{"compound": "amorphous InGaO_x (In/Ga = 1/1)", "system": "O atom (bonded to 2 In and 2 Ga; 2.85 Å from the defect) at an O vacancy (charge +2; the missing O was bonded to 3 In and 1 Ga; nearest metals In at 2.4 Å, In at 2.4 Å, Ga at 2.5 Å, In at 2.6 Å and Ga at 3.1 Å)", "method": "HSE06 on r2SCAN geometries", "remark": "such values missed their lab check; a learned potential made the glass; includes a lasting rearrangement of the glass", "oxygen-17 quadrupolar coupling C_Q [MHz]": 1.98}
{"compound": "amorphous 1:1:2 indium-gallium-zinc oxide", "system": "O atom (bonded to 1 Ga and 2 Zn; 2.91 Å from the defect) at interstitial H (charge -1; as H on metal; nearest metals Zn at 1.7 Å, In at 2.0 Å, In at 2.8 Å, Zn at 3.1 Å and Ga at 3.4 Å)", "method": "r2SCAN", "remark": "such values missed their lab check; a learned potential made the glass; usually not the lowest form at this charge", "oxygen-17 quadrupolar coupling C_Q [MHz]": 4.38, "electric field gradient asymmetry parameter": 0.30}
{"compound": "amorphous InGaO_x (In/Ga = 1/2)", "system": "O atom (bonded to 1 In and 2 Ga; 3.57 Å from the defect) at interstitial H (charge -1; as H on metal; nearest metals Ga at 1.7 Å, In at 1.9 Å, Ga at 3.0 Å, Ga at 3.3 Å and In at 3.3 Å)", "method": "LAK on r2SCAN geometries", "remark": "such values missed their lab check; a learned potential made the glass; usually not the lowest form at this charge", "oxygen-17 quadrupolar coupling C_Q [MHz]": 4.67}
{"compound": "amorphous 1:3:6 indium-gallium-zinc oxide", "system": "O atom (bonded to 1 In and 3 Zn; 3.35 Å from the defect) at an O vacancy holding two H (charge 0; as two H on metals; the missing O was bonded to 1 Ga and 3 Zn; nearest metals Ga at 1.6 Å, Zn at 2.1 Å, Zn at 2.2 Å, Zn at 2.7 Å and Zn at 3.4 Å)", "method": "LAK on r2SCAN geometries", "remark": "such values missed their lab check; a learned potential made the glass", "oxygen-17 quadrupolar coupling C_Q [MHz]": -1.05}